DFT results

[PBE] lithium orthotitanate (Cmcm, #63), substitutional vanadium impurity at the titanium site, on 1 of 4 sublattice sites: energy of substitution = 2.3 eV
[PBEsol] (11-20) SnGe2SeTe2 surface (P3m1, #156), d_slab = 8.5 Å: conduction band minimum below the vacuum level = 4.1 eV
[PBEsol] (010) HfTiN surface (Cmmm, #65), d_slab = 11.2 Å: density of states within about 0.2 eV of the Fermi energy = 0.831 states/eV per atom
[r2SCAN] SrPd2BiP (I4mm, #107): heat of formation = -0.7 eV/atom
[PBEsol] PtNiGe2 (Pmc2_1, #26): density of states within about 0.2 eV of the Fermi energy = 0.265 states/eV per atom
[r²SCAN+rVV10] GeBiSbTe4 (R3m, #160), 2D form, 1-layer slab: calculated bandgap = 1.0 eV; vs measured: bulk GeBiSbTe4 (trigonal, R-3m): band gap 0.2 eV
[PBE] Sc2InN3 (Immm, #71), O_{i}^{×} defect, biaxially strained by +2.4% in the (001) plane ({110} in cubic notation), cell of 30 atoms: calculated largest gap near E_F = 1.132 eV, calculated energy separation between the highest filled and lowest empty states = 1.132 eV
[HSE06] diantimony tritelluride, 2D form: calculated largest gap near E_F = 1.070 eV, calculated energy separation between the highest filled and lowest empty states = 1.070 eV
[PBE+D3] Sb2SeTe2 (R3m, #160) (remark: doubtful: it includes the strain energy of another functional's geometry): heat of formation = -0.2 eV/atom
[LDA] (10-10) Ga6AsP2Sb3 surface (P31m, #157), d_slab = 6.2 Å: conduction band minimum below the vacuum level = 4.8 eV
[PBEsol+D3(BJ)] CuPt-ordered InGaP2 (R3m), (11-20) surface, 8.1 Å film: conduction band minimum below the vacuum level = 4.0 eV
[r2SCAN] NbWO4, (100) surface slab, t_film ≈ 10 Å, surface ∥ parent {110}_tet, Se replacing the outermost O: density of states within about 0.2 eV of the Fermi energy = 0.526 states/eV per atom
[PBE] ceria (CeO2) (Fm-3m), Gd substituting for Ce, 1 in 8: total magnetic moment per cell = 5.998 μB, largest local spin magnetic moment μ_spin = 6.678 μB
[LAK] HfTi5N6 (P2/m, #10), W_{Ti} defect (site 3 of 3), x_W = 10%: density of states within about 0.4 eV of the Fermi energy = 0.395 states/eV per atom
[r2SCAN] Zr2CSn MAX phase (P6_3/mmc, #194), Cl_{C} defect, on 1 of 8 sublattice sites: energy of substitution = 1.6 eV
[LDA] InB2P3 (Imm2, #44) (remark: doubtful: it includes the strain energy of another functional's geometry): heat of formation = -0.1 eV/atom